compound  space group  system  method  magnetic-ion share of the DMFT DOS at the gap edge where that share is smaller (0 if gapless or if a wide band sets the gap) [%]
Sr₂NbO₄  I4/mmm  double counting: following, kelvin: 600  r2SCAN+DMFT at 600 K  0.00
delafossite CuFeO₂  R3̄m  double counting: following, bands: pbesol, kelvin: 600  PBEsol+DMFT at 600 K  5